When an In atom (bonded to 6 O; 3.80 Å from the defect) at an O vacancy (charge +2; the missing O was bonded to 1 In, 2 Ga and 1 Zn; nearest metals Ga at 2.1 Å, In at 2.2 Å, Ga at 2.3 Å, Zn at 2.4 Å and Ga at 3.6 Å) in amorphous InGaZnO4 generated with a cooling rate of 270 K/ps is calculated with HSE06 on r²SCAN geometries (remark: such values missed their lab check, which had only other elements; a learned potential made the glass), the ¹¹⁵In quadrupolar coupling constant C_Q is -273 MHz.
When a C atom (bonded to 3 H and C; one of 2 alike) of intact adsorbed iPrOH on bare, unpassivated (001) surface of the C54 polymorph of TiSi2 (surface coverage 0.64 nm⁻²) is calculated with r²SCAN+rVV10 (remark: the thin slab distorts; the surface is metastable, as it has a lower form), the r(C-H) is 1.09 Å, the bonded C–C distance is 1.51 Å and the perpendicular height above the outermost heavy atom of the adsorbate-free substrate is 3.9 Å.